DFT results

Compound & Symmetry & Case & Method & Remark & Substitution energy [eV] \\
\hline
barium magnesium zinc silicide (Ba$_{2}$MgZn$_{3}$Si$_{4}$) & P$\bar{4}$m2, tetragonal & barium-site potassium ($\mathrm{K_{Ba}}$), 1/8 substitution & HSE & - & 2.01 \\
Hf$_{4}$SbAs$_{2}$P & P$\bar{6}$m2, hexagonal & antimony-site silver ($\mathrm{Ag_{Sb}}$), 1/4 substitution & r2SCAN+D3(BJ)+SOC & doubtful: it includes the strain energy of another functional's geometry & 2.30 \\
NbCuIn2 & P4/mmm & Ti substituting for Nb, 1 in 8 & optPBE-vdW & - & -0.62 \\
MgScPt intermetallic & P31m, trigonal & platinum-site palladium ($\mathrm{Pd_{Pt}}$) (next to 6 Mg and 3 Sc), 1/18 substitution & r²SCAN & - & 0.95 \\
ordered CdS$_{0.25}$Te$_{0.75}$ & Pmm2, orthorhombic & tellurium-site chlorine ($\mathrm{Cl_{Te}}$) (site 2 of 2), 1/12 substitution & PET-OMAD-S+D3(BJ) (machine-learned potential) & - & -0.52 \\
pyrite-type palladium pernitride & - & palladium-site scandium ($\mathrm{Sc_{Pd}}$), 1/8 substitution & r²SCAN & doubtful & -3.58 \\
ZnV2O4 & Fd-3m & Pt substituting for V, 1 in 8 & r²SCAN & not the ground state; doubtful: it includes the strain energy of another functional's geometry & 6.58 \\
PdAuIn$_{2}$ intermetallic & P4/mmm, tetragonal & palladium-site manganese ($\mathrm{Mn_{Pd}}$), 1/8 substitution & r2SCAN+rVV10 & doubtful & 1.37 \\
barium palladium silicide (BaPdSi$_{3}$) & I4mm, tetragonal & silicon-site antimony ($\mathrm{Sb_{Si}}$) (5-fold site), 1/15 substitution & HSE & - & -0.31 \\
ordered Hg$_{0.5}$Zn$_{0.5}$O & I$\bar{4}$2d, tetragonal & mercury-site indium ($\mathrm{In_{Hg}}$), 1/8 substitution & BEEF-vdW & - & -2.94 \\
In6GaAs3Sb4 & P1 & P substituting for As (next to 1 Ga and 3 In), 1 in 6 & GGA-PBEsol & - & 0.06 \\
β-indium monoselenide & - & selenium-site carbon ($\mathrm{C_{Se}}$), 1/16 substitution & rVV10 & - & 4.55 \\